DFT results

At the r²SCAN level, LaRhSb2 in C2/m shows a lattice parameter a of 6.312 Å, a unit-cell parameter b of 6.311 Å and a lattice constant c of 10.69 Å.

At the rVV10 level, TaMoSe4 in Pmma (remark: without LO-TO splitting) shows an ω_max(Γ) of 293 1/cm.

According to r²SCAN, a (10-10) slab of La3CrAl3Ge2 in P-62m (18.6 Å thick layer) has a calculated energy band gap of 0.0 eV.

At the r²SCAN level, a (100) slab of Zr2Te in C2/m (15.2 Å thick layer) shows a specific surface energy of 0.8 J m-2.

At the PBEsol+DMFT level, a (0001) slab of Fe3Ir in R-3m (4.3 Å thick layer) shows a calculated energy band gap of 0.0 eV.

At the r²SCAN level, a (110) slab of inverse Heusler Fe2CoAl (9.9 Å thick layer) shows a specific surface energy of 2.2 J m-2.

According to LDA, the (001) surface of IrSbTe in P213 (6.4 Å film) has a valence band maximum below the vacuum level of 4.9 eV.

At the r2SCAN+D3(BJ)-ATM+SOC level, Si at the Al position (Si_Al) (site 5 of 6) in Al3N2P in Cm (substitution level 1/36) (remark: doubtful: the cell isn't fully relaxed) shows a calculated width of the largest electronic gap close to EF of 0.469 eV and a calculated electronic gap between occupied and empty levels of 0.000 eV.

At the r2SCAN+rVV10 level, a neutral Al vacancy (V_Al) (site 5 of 5) in Ni2Al9 in P21/c (calculated in a cell of 44 atoms) shows a density of electronic states g(E) within roughly 0.4 eV on either side of the Fermi level of 0.293 states/eV per atom.

At the r²SCAN level, Sn at the P position (Sn_P) (site 3 of 4) in Ga2AlP2As in P3m1 (substitution level 1/12) shows a lattice parameter a of 3.932 Å, a lattice constant c of 19.32 Å, a ⟨dNN⟩ (dopant site, 4-fold coordination) of 2.567 Å and a volumetric strain based on volume per atom of 2.111 %.

According to r2SCAN+D3(BJ), a neutral Ga-on-B antisite in In2GaBAs4 in Pmm2 (32-atom cell, from the pure elements) has an E_form of -2.0 eV.

At the PBEsol level, LiCrP2O7 in P21 shows a largest local spin magnetic moment μ_spin of 2.494 Bohr magnetons.

At the r²SCAN level, Cd7Se5Te2 in R3m shows a lattice parameter a of 4.423 Å and a lattice constant c of 75.82 Å.

According to WC, WMoRhCo5 in Amm2 has a density of electronic states g(E) within roughly 0.4 eV on either side of the Fermi level of 0.871 states/eV per atom, a DOS spin polarization near EF of -2.11 % and a largest local spin magnetic moment μ_spin of 0.359 Bohr magnetons.

According to BLYP, S substituting for Br in K2PtBr4 in P4/mmm (1 in 16) has a cell spin magnetic moment of 1 Bohr magnetons and a largest local spin magnetic moment μ_spin of 0.549 Bohr magnetons.

At the HSE06 level, a (100) slab of HfCoSi in P4/nmm (11.1 Å thick layer) shows a vacuum work function of 4.0 eV.